Sr2AlVO6 (Fm-3m, no. 225) was studied in HSE06, where its calculated energy band gap equals 2.66 eV.
Within r2SCAN-L, ordered BaHf0.5Ti0.5RhP2 (C222, no. 21) is found to have a volume of 21.5 Å^3/atom.